Simulation summary

r2SCAN+rVV10 gives a gain peak (mostly the Si-H stretch of SiH2 bonded to C and Si) in the infrared difference spectrum (after less before, reacting groups only, field normal to the surface, 20 cm-1 line width) of the step SiH3CH3(g) → SiH2CH3* + H* (at two bonded surface atoms (bare Si and bare Si)) on H-terminated Si(110) (apart from the reaction site) (in-plane cell area of 1.3 nm²) (remark: not checked against measurements; this method's intensities are noisy on Si and Ge, and weak ones by twofold or more; the product may have lower forms) a gain in integrated IR intensity per cell, taken as that of one line of matching height of 3.0 km/mol.
r²SCAN gives C11b MoSi2 with Sn substituted on Si sites at the (112)[1-10] symmetric tilt grain boundary (solute swapped for a Si atom 2.8 Å from the plane of the boundary, one per 0.82 nm² of boundary area) (remark: not checked against measurements) an energy change on moving the solute from a substitutional site in bulk MoSi2 to the segregation site of -0.28 eV.
transition-state theory on rev-vdW-DF2//r2SCAN+rVV10 (no better than guessing on published processes) gives the initial uptake of methoxo(methyl)bis(methylcyclopentadienyl)hafnium after the inhibitor bis(dimethylamino)dimethylsilane (100 Pa; a layer with a one-molecule gap in each cell wherever it stays) on clean (111) surface of copper in comparison with amorphous HfO2 bearing 6.7 OH per square nanometer (precursor pressure at the surface 10 Pa) (remark: this method missed its lab check on sticking probabilities; first steps on ideal surfaces, not a film's selectivity; one patch of a glass that a learned potential made; the limits are for a further step that takes 1 s or no time; this approach missed its lab check on selectivity; uptake on Cu(111) may be too high; uptake on HfO2 is rough) a lower bound on log10(r_uptake on Cu(111) / r_uptake on HfO2) at 150 °C of -3.0, a lower bound on log10(r_uptake on Cu(111) / r_uptake on HfO2) at 250 °C of -2.1, a lower bound on log10(r_uptake on Cu(111) / r_uptake on HfO2) at 350 °C of -1.5, an upper end of the range of log10(rate on Cu(111) / rate on HfO2) for uptake at 150 °C of 5.3, an upper end of the range of log10(rate on Cu(111) / rate on HfO2) for uptake at 250 °C of 4.6 and an upper end of the range of log10(rate on Cu(111) / rate on HfO2) for uptake at 350 °C of 4.2.
scalar-relativistic r2SCAN gives an isolated pair of neutral Cr and Fe atoms (lowest electronic state found, spin-unrestricted) an expectation value of S² at a separation of 1.1 Å of 2.01, an expectation value of S² at a separation of 1.2 Å of 2.02, an expectation value of S² at a separation of 1.3 Å of 2.18, an expectation value of S² at a separation of 1.4 Å of 2.16, an expectation value of S² at a separation of 1.5 Å of 2.17 and an expectation value of S² at a separation of 1.6 Å of 2.27.
r2SCAN ΔSCF on HSE06 geometries predicts that a Si atom (bonded to 1 O at 1.61 Å, 1 Cl at 2.26 Å and 2 Si at 2.39 to 2.40 Å; bonded to the added Cl; 1.5 Å into the Si from the interface) at a regular Si-Si bond with added Cl (charge +1; 1.5 Å into the Si from the interface) in a stack of SiO2 film on the Si(001) substrate in model 2 (remark: atoms' shifts narrowly missed their lab check; one small model of the interface; the named bond stays whole, and another breaks; the frozen core made Si's shifts 12% too large in test molecules) has a Si 2p core-level shift relative to the same atom in the defect-free structure of 0.72 eV.
r²SCAN gives an O atom (bonded to 1 In and 2 Ga; 3.06 Å from the defect) at an O vacancy holding one H (charge +1; as H on metal; the missing O was bonded to 3 Ga; nearest metals Ga at 1.8 Å, Ga at 2.0 Å, Ga at 2.2 Å, Ga at 3.1 Å and Zn at 3.1 Å) in amorphous In-Ga-Zn oxide (In:Ga:Zn = 1:4:1) (remark: such values missed their lab check; a learned potential made the glass) a ¹⁷O quadrupolar coupling constant C_Q of 5.48 MHz and an EFG tensor asymmetry of 0.67.
transition-state theory on r2SCAN+rVV10 predicts that the reaction Si-N + HBr → Si-Br + H-N of one molecule with one Si-N bond in hydrogenated amorphous silicon carbonitride (SiCN:H) with 39% H (modelled as Si36N22C28H54) (at one 1.77 Å bond picked as typical, with the attacked Si bonded to 1 N and 3 C, and the leaving N to 3 Si at angles of 113° and 119° to the bond) (remark: not checked against measurements; the glass is a bond-switching model; the highest of 2 saddles; rough, as the saddle's unstable mode wasn't resolved; no tunnelling or back reaction) has a log10 of the reaction rate per bond in s⁻¹ at 400 °C, in equilibrium with the gas at 1 bar of -3.7 and a log10 of the reaction rate per bond in s⁻¹ at 900 °C, in equilibrium with the gas at 1 bar of 0.0.
scalar-relativistic Hartree-Fock predicts that an isolated pair of neutral Al and Hf atoms (lowest electronic state found, head-on collision, by centre-of-mass energy) (remark: not checked against measurements; lacks spin-orbit coupling, which matters here) has a r_min(E = 1 eV) of 2.156 angstrom, a r_min(E = 3 eV) of 1.962 angstrom, a r_min(E = 10 eV) of 1.642 angstrom, a r_min(E = 30 eV) of 1.340 angstrom and a r_min(E = 100 eV) of 1.039 angstrom.
a mean-field microkinetic model on RPBE//rev-vdW-DF2 (worse than guessing on published processes) gives Ta(N(CH3)2)5/AlCl3/H2 thermal ALD of Al3Ta on Al-terminated Al3Ta(110) (doses: 10 Pa for 2 s then 100 Pa for 10 s then 100 Pa for 10 s, with 5 s purges) (remark: this model missed its lab check; the model has no sink for the precursor's carbon, so any that stays limits growth; saturation is unsure, as dense layers rebuild the surface; no growth of Al3Ta; that may be false, as this functional puts deposition too far uphill; not yet steady) a net Al growth per cycle at 200 °C of -0.060 atoms/nm², a net Ta growth per cycle at 200 °C of 0.00 atoms/nm², a net Al growth per cycle at 300 °C of -0.011 atoms/nm² and a net Ta growth per cycle at 300 °C of 0.00 atoms/nm².
HSE06 + one-dimensional multiphonon theory gives Si on N's site in beta-Si3N4 (P63/m) (on the N site with 3 Si neighbours at a mean 1.74 Å, net spin 1 μB at charge 0 and 0 μB at charge -1, in a metastable form at charge 0) (remark: one charge is never the lowest (negative U); such values missed their lab check badly, and real capture can be far faster) an electron trapping cross-section at 300 K, direct multiphonon mechanism, trap charge 0 before capture of 8.2e-24 cm², an electron trapping cross-section at 150 K, direct multiphonon mechanism, trap charge 0 before capture of 1.3e-24 cm², an electron trapping cross-section at 450 K, direct multiphonon mechanism, trap charge 0 before capture of 5.4e-23 cm², a direct multiphonon electron capture coefficient at 300 K for the defect in charge state 0 of 1.1e-16 cm³/s and an activation energy of the electron capture cross-section near 300 K, charge state 0 of 0.10 eV.
ωB97M-V with measured sublimation enthalpies and rev-vdW-DF2's formation energy of the solid gives the reaction Pt(MeCp)(CH3)3(g) + SiH4(g) → PtSi(s) + cyclo[C(CH2)CHCHCHCH](g) + 3/2 C2H4(g) + 4 H2(g) (remark: this method missed its lab check) an enthalpy change of the reaction at 298 K of -0.60 eV.
r2SCAN+rVV10 predicts that a C atom (in C2H6N; bonded to 3 H and N; one of 2 alike) of reacted Sn(NMe2)4 (split into C6H18N3Sn (on Ti) and C2H6N (on Ti)) on clean TiN(100) (0.86 nm⁻² coverage) (remark: other products may be lower) has a smallest bonded C–H distance of 1.09 angstrom, a longest C-H bond distance of 1.12 angstrom, a length of the C–N bond of 1.44 angstrom and a perpendicular height above the outermost heavy atom of the adsorbate-free substrate of 2.7 angstrom.
ωB97M-V//r2SCAN+rVV10 predicts that the reaction O-H* + HfCp2Me2 → O-Hf(C5H5)2Me* + CH4 (HfCp2Me2 = bis(cyclopentadienyl)dimethylhafnium) on amorphous SiO2 with 4.1 OH per nm² (1.45 nm² cell) (remark: r2SCAN+rVV10 missed its lab check on barriers; a lower path may exist; one patch of a glass that a learned potential made; the slab has a lower form) has an E_TS − E_IS, with the adsorbed state as initial state (IS) of 0.64 eV and an energy of the transition state with respect to the separated reactants of -0.66 eV.
B2GP-PLYP-D3(BJ)//ωB97X-D3(BJ) gives gaseous As(OH)3 (name: trihydroxyarsine) (remark: not checked against measurements) a vertical ionization potential of 10.73 eV, an adiabatic ionisation energy of 9.76 eV, an AEA to a weakly bound anionic complex of fragments of 0.40 eV and a negative-ion vertical detachment energy (ion made up of loosely held fragments) of 1.44 eV.
HSE06-D3(BJ)//r2SCAN+rVV10 gives the etch step (*Ge)(*GeCl)(*Si)SiCl + HCl(g) → (*GeCl)(*Si)SiCl2 + *GeH (HCl breaking the Si-Ge back bond) on Si0.5Ge0.5(100)-(2×1) with its dimer atoms each bearing one Cl (surface area of 1.22 nm² per cell) (remark: r2SCAN+rVV10 missed its lab check on barriers; one random arrangement of the alloy) a forward activation barrier starting from the adsorbed reactant of 1.69 eV, an E_TS − E_separated reactants of 1.51 eV, an activation barrier in the reverse direction of 1.23 eV and a largest cumulative energy rise between any state and a later one on the reaction pathway of 1.69 eV.
B3LYP-D4/C-PCM gives the third transition state in the aqueous cleavage of the Si-N bond of SiH2(NH2)-NHSiH3 (a cluster model of hydrogen-rich nitride or polysilazane) by HF (3 further explicit waters, etchant at 1 mol/L, associative path; at this point: Si-N breaks) a d(Si–N) for the bond to the leaving group of 2.468 angstrom and an absolute value of the imaginary frequency of 86 cm⁻¹.
transition-state theory on r2SCAN+rVV10 predicts that the reaction Si-N + NH3 → Si-NH2 + H-N of one molecule with one Si-N bond in glassy Si4O5N2 (attack at Si bearing 1 O and 3 N, one 1.71 Å bond chosen as representative, leaving N attached to 3 Si with its other bonds 113° and 119° from it) (remark: not checked against measurements; a learned potential made the glass; other bonds change too; the attacked bond doesn't fully break; no tunnelling or back reaction) has a log10 of the reaction rate per bond in s⁻¹ at 400 °C, in equilibrium with the gas at 1 bar of -10.3 and a log10 of the reaction rate per bond in s⁻¹ at 900 °C, in equilibrium with the gas at 1 bar of -3.7.
r²SCAN predicts that a Zn atom (neighbours O at 1.93, 1.99 and 2.09 Å; H at 1.68 Å; nearest metal Ga at 3.09 Å; 1.68 Å from the defect) at interstitial H (charge -1; as H on metal; nearest metals Zn at 1.7 Å, Ga at 1.7 Å, Zn at 2.7 Å, Ga at 3.2 Å and Ga at 3.2 Å) in non-crystalline InGaZnO4 (remark: such values missed their lab check; a learned potential made the glass; usually not the lowest form at this charge; the sign means little, as η is near 1) has a ⁶⁷Zn NQCC (C_Q) of -15.5 MHz and an EFG tensor asymmetry of 0.97.
r2SCAN+rVV10 + harmonic transition-state theory on rescaled rev-vdW-DF2 geometries and vibrations predicts that outward migration of nitrogen at Rh(110) (1.6 N atoms/nm², from the lowest-energy site at a depth of 2.15–4.3 Å to the lowest-energy site within 2.15 Å below the surface) (remark: run without spin, though it may be magnetic) has a decimal logarithm of the rate constant k in reciprocal seconds at 200 °C of 0.3, a decimal logarithm of the rate constant k in reciprocal seconds at 300 °C of 2.5 and a decimal logarithm of the rate constant k in reciprocal seconds at 400 °C of 4.0.
LC-ωPBE-D3(BJ)/SMD//B3LYP-D4 predicts that OH⁻ attack on a Ge(OH)3-OGe(OH)3 cluster representing GeO2 with Ge–O bond rupture in aqueous medium (3 added explicit waters, c(etchant) = 1 mol/L, along the associative path) (remark: this method missed its lab check) has a free energy of the pre-reaction complex with respect to the isolated reactants at 25 °C of -17.1 kJ mol⁻¹, an activation free energy ΔG‡ from the isolated reactants to TS1 at 25 °C (H transfer with formation of the Ge-O bond) of 1.6 kJ mol⁻¹, a Gibbs free energy of the intermediate (adduct) relative to the separated reactants at 25 °C of -28.8 kJ mol⁻¹, a Gibbs free energy change ΔG on going from the separated reactants to the second TS (Ge–O scission) at 25 °C of 13.2 kJ mol⁻¹ and a Gibbs free energy of the product complex relative to the separated reactants at 25 °C of -14.1 kJ mol⁻¹.
RPBE//rev-vdW-DF2 predicts that H2 on Br/Mo(110) at an Br precoverage of 3.6 atoms/nm² (in-plane cell area 1.12 nm²) (remark: the same calculation in rev-vdW-DF2 missed its lab check on clean surfaces) has an energy of adsorption (negative = exothermic) of -0.14 eV.
optB86b-vdW predicts that an antiparallel bilayer of PtSe2 on SnS2 midway between AbC AcB and AbC BaC stacking (sites labeled bottom to top, uppercase for anions and lowercase for cations, strained to the same lattice parameter) (remark: not checked against measurements; sensitive to the choice of valence shells) has an energy difference relative to the AbC AcB stacking configuration of 23.97 meV per unit cell and a distance from the top atomic plane of the lower layer to the bottom atomic plane of the upper layer of 3.075 angstrom.
rev-vdW-DF2 gives the Re_W defect in freestanding single-layer 2H-WSe2 at −2% biaxial strain an equilibrium charge state at midgap of 1 e.
r2SCAN+rVV10 predicts that P21/c Hf0.5Zr0.5O2 with 6.25% of the cations replaced by Y, charge-balanced by O vacancies at 1.56% site concentration (polar-phase (111) in-plane lattice, ε_∥ = +1%, this phase in its lowest-energy epitaxial orientation, single quasirandom Hf15Zr15Y2O63 supercell) (remark: the monoclinic phase is strongly distorted) has a volumetric mass density of 7.589 g/cm³ and an effective IR-active phonon frequency of 242 cm⁻¹.
r2SCAN+rVV10 predicts that CH4 adsorbate on hydroxylated rutile SnO2(110) with surface densities of 4.7 nm⁻² terminal OH and 4.7 nm⁻² bridging OH (undissociated, 0.78 molecules/nm²) (remark: not checked against measurements; depends on the slab's thickness) has an adsorption energy, defined as E(adsorbate/surface) − E(surface) − E(free adsorbate) of -0.17 eV.
LAK on r2SCAN geometries predicts that an In atom (bonded to 6 O; 2.95 Å from the defect) at an O vacancy holding two H (charge +2; as one H on metal and a hydroxyl; the missing O was bonded to 1 In and 2 Ga; nearest metals Ga at 1.7 Å, Ga at 2.2 Å, In at 2.4 Å, In at 3.2 Å and Ga at 3.4 Å) in indium gallium oxide (amorphous, 3 In per 1 Ga) (remark: such values missed their lab check, which had only other elements; a learned potential made the glass; includes a lasting rearrangement of the glass) has a C_Q (e²qQ/h) of ¹¹⁵In of -275 MHz.
RPBE + transition-state theory with r2SCAN vibrations gives CoSi (P213) (0.2 at.% excess Si) (remark: the same calculation in r2SCAN missed its lab check on diffusion in compounds; a lower path may exist) an E_a of the net-transport (non-tracer) diffusivity of Si at 300 °C of 3.60 eV.
CCSD(T)//ωB97X-D3(BJ) predicts that ion-pair production in the gas phase (e + CoOF2 → CoF2⁺ + O⁻ + e) (remark: not checked against measurements; some of this molecule's thresholds have a large triples correction) has a thermochemical reaction threshold ΔE(0 K) of 11.81 eV.
BEEF-vdW on rescaled rev-vdW-DF2 geometries gives the Cu(100) slab with a single O-for-Cu substitution at 3.6 Å depth (O moves off-site on relaxation) (remark: the same calculation in rev-vdW-DF2 missed its lab check on pure metals) a substitution energy of O for Cu (O referenced to gas-phase H2O minus H2, Cu to solid Cu) of 2.64 eV and a segregation energy relative to the equivalent site 5.4 Å below the surface (negative if this site is favored) of 0.07 eV.
BEEF-vdW on rescaled rev-vdW-DF2 geometries gives P in place of one Ni atom 5.0 Å below the Ni/Si-terminated NiSi(010) surface (axes b < a < c) (remark: the same calculation in rev-vdW-DF2 missed its lab check on pure metals) an E_sub (P from PH3(g) − 3/2 H2(g), Ni to FM bulk Ni) of 2.71 eV.
r2SCAN on HSE06 geometries predicts that C on O's site next to N on O's site in monoclinic HfO2 (P21/c) (charge 0, spin 1/2, on the O site with 4 Hf at a mean 2.20 Å and the O site with 3 Hf at a mean 2.08 Å, about C1 symmetry, nucleus: Hf with 6 O at 2.05 to 2.25 Å and 1 N at 2.55 Å, 3.87 Å from the atom with the most spin) (remark: this charge is never the stable one; the isotropic part lacks core polarization) has a ¹⁷⁷Hf Fermi contact hyperfine interaction of 11.3 MHz and an axial part (A∥ − A_iso)/2 of the ¹⁷⁷Hf hyperfine tensor of 1.46 MHz.
CCSD(T)//ωB97X-D3(BJ) gives gaseous SnBrI3 (name: bromotriiodotin) (remark: not checked against measurements) a vertical ionization potential of 9.67 eV, an adiabatic ionisation energy of 9.32 eV and an EA (adiabatic) of 2.70 eV.